First-principles data

amorphous InGaZnO_x (In/Ga/Zn molar ratio 5/1/3), In atom (with a share of the trapped electrons; neighbours O at 2.15, 2.15, 2.22 and 2.28 Å; nearest metal Ga at 2.67 Å; 2.69 Å from the defect) at interstitial H (charge -1; as a hydroxyl; nearest metals Ga at 2.4 Å, In at 2.4 Å, In at 2.7 Å, Ga at 2.9 Å and In at 2.9 Å); LAK ΔSCF on r2SCAN geometries (remark: not checked against measurements; a learned potential made the glass; the structure isn't a minimum in HSE06; metals trap two of the electrons, and in HSE06 such forms are almost never as stable as charge +1; includes a lasting rearrangement of the glass; without the cell's charged background, about 0.2 eV higher per unit of positive charge); In 3d core-level binding energy shift relative to the In average in the defect-free film: 0.07 eV